Calculated properties

When Hf6Ta2Si2GeC (space group C2) is calculated with r²SCAN, the DOS near EF (about ±0.4 eV) is 0.376 states/eV per atom, the Voigt–Reuss–Hill shear modulus is 118.6 GPa, the isotropic Young's modulus in the Voigt–Reuss–Hill (VRH) scheme is 288.8 GPa, the ΔE_mix vs. Aem2 Hf3TaSiGe and Aem2 Hf3TaSiC is 54.31 meV/atom, the VRH Poisson's ratio is 0.217 and the aggregate compressional wave velocity VP is 5.072 km/s.
We ran r2SCAN+D3(BJ)-ATM on V substituting for Al in B2 PdAl (space group Pm-3m) (1 in 16) and found that its DOS near EF (about ±0.4 eV) is 0.371 states/eV per atom, its spin polarisation near the Fermi level is 14.43 %, its total magnetic moment per cell is 3.367 μ_B and its largest atomic spin magnetic moment is 2.533 μ_B.
When a neutral vacancy on the S sublattice in Co2FeS4 (space group I4_1/amd) (supercell size: 28 atoms) is calculated with HSE06, the DOS near EF (about ±0.4 eV) is 0.029 states/eV per atom, the spin polarisation near the Fermi level is 37.76 %, the total magnetic moment per cell is 16 μ_B and the largest atomic spin magnetic moment is 3.504 μ_B.
We ran vdW-DF2 on As2NbSi2Ti (space group P4mm) and found that its DOS near EF (about ±0.4 eV) is 0.316 states/eV per atom.
When CaPd4Bi2 (space group P42/mnm) is calculated with HISS, the DOS near EF (about ±0.4 eV) is 0.375 states/eV per atom.
We ran PBEsol on Nb on the Ta site in a sheet of Hf2SSe5Ta (1 in every 5 substituted) (remark: doubtful: the cells may differ in a second way, such as a distortion that only some of them made, so their differences needn't come from the stated change) and found that its DOS near EF (about ±0.4 eV) is 0.294 states/eV per atom.
We ran PBEsol on a neutral Sc-on-Zr antisite in MgScZr (space group P4/nmm) (supercell size: 24 atoms) and found that its DOS near EF (about ±0.4 eV) is 0.964 states/eV per atom.
We ran HSE03 on hcp Li and found that its DOS near EF (about ±0.4 eV) is 0.436 states/eV per atom.
We ran r2SCAN+D3(BJ) on In2OY4 (space group I4/mmm) and found that its DOS near EF (about ±0.4 eV) is 0.475 states/eV per atom.
We ran LAK on ordered Hf0.5Ti0.5Pd2 (space group Cmmm) and found that its DOS near EF (about ±0.4 eV) is 0.550 states/eV per atom.
We ran SOGGA11 on BaGa2In2Mg (space group P-3m1) and found that its DOS near EF (about ±0.4 eV) is 0.505 states/eV per atom and its ΔE_mix vs. P6/mmm BaMgGa4 and P6/mmm BaMgIn4 is 18.27 meV/atom.
When Pt substituting for Co in IrRhCoCu (space group P3m1) (1 in 9) is calculated with PBEsol, the DOS near EF (about ±0.4 eV) is 1.054 states/eV per atom, the spin polarisation near the Fermi level is 0.73 %, the total magnetic moment per cell is 23.28 μ_B and the largest atomic spin magnetic moment is 1.901 μ_B.